First-principles data

compound	system	method	remark	smallest bond length d(Hf–O) [Å]	largest bond length d(Hf–O) [Å]	bond length between surface Hf and adsorbate Cl [Å]
hydroxylated monoclinic HfO2(-111), with 2.3 terminal OH and 2.3 bridging OH per nm²	surface Hf atom (bonded to 6 O, and to Cl of the adsorbate; 1.6 Å below the adsorbate-free surface's top heavy atom; one of 2 alike) beside intact adsorbed TaCl5, coverage 0.76 per nm²	r²SCAN+rVV10	a bond of the surface opens	2.05	2.28	2.62